{"formula": "Zn₃Se₂Te", "sg": "No. 44", "xc": "PET-MAD-S 1.6 (machine-learned potential)", "volume [Å³/atom]": 25}
{"formula": "ZnK₄Sb₂", "sg": "No. 166", "xc": "r2SCAN+D3(BJ)", "static dielectric constant κ": 8}